DFT results

- wurtzite GaN (space group P63mc), Ge on Ga's site next to a vacancy of N, charge +1, spin 1/2, about C3v symmetry, nucleus: Ga with 4 N at 1.94 to 1.97 Å, 3.18 Å from the atom with the most spin, mean of 6 alike: PBEsol on HSE06 geometries ⁶⁹Ga quadrupole coupling constant 7.85 MHz, site spin magnetisation (Voronoi-cell integration) 0.001 electrons